non-crystalline In–Ga–Zn oxide with [In]:[Ga]:[Zn] = 3:2:1, Ga atom (with a share of the trapped electrons; neighbours O at 1.89, 1.91 and 1.91 Å; nearest metal In at 2.68 Å; 1.81 Å from the defect) at an O vacancy holding one H (charge -1; as H on metal; the missing O was bonded to 1 In, 2 Ga and 1 Zn; nearest metals Ga at 1.8 Å, In at 1.9 Å, Ga at 2.3 Å, Zn at 2.3 Å and Ga at 3.5 Å) | r²SCAN (remark: a learned potential made the glass; metals trap two of the electrons, and in HSE06 such forms are almost never as stable as charge +1) | ns(defect) − ns(no defect) within the same atom's sphere: 0.08